DFT results

formula & space group & functional & result \\
\hline
C$_{10}$H$_{7}$Cl$_{2}$NO & P$\bar{1}$, #2 & r2SCAN+rVV10 shifted to the HSE06 gap & n$_{∞}$ 1.90; high-frequency dielectric constant 3.60; refractive index at 589 nm 1.98; long-wavelength refractive-index anisotropy 0.609; Δn at 589 nm 0.728; V-number 13 \\
RbTmP$_{4}$O$_{12}$ & P2$_{1}$/c, #14 & r2SCAN shifted to the HSE06 gap & n$_{∞}$ 1.61; high-frequency dielectric constant 2.60; refractive index at 589 nm 1.62; long-wavelength refractive-index anisotropy 0.008; Δn at 589 nm 0.009; V-number 82 \\
BiInSe$_{3}$ & Cmc2$_{1}$, #36 & r2SCAN shifted to the HSE06 gap+SOC & n$_{∞}$ 3.43; high-frequency dielectric constant 11.7; refractive index at 589 nm 4.38; long-wavelength refractive-index anisotropy 0.134; Δn at 589 nm 0.549; direct-transition absorption onset at α = 1 × 10⁴ cm⁻¹ 1.65 eV \\
RbAgUSe3 & Cmcm & r2SCAN+rVV10 shifted to the HSE06 gap & n$_{∞}$ 2.40; high-frequency dielectric constant 5.75; refractive index at 589 nm 2.64; long-wavelength refractive-index anisotropy 0.268; Δn at 589 nm 0.466; direct-transition absorption onset at α = 1 × 10⁴ cm⁻¹ 2.22 eV \\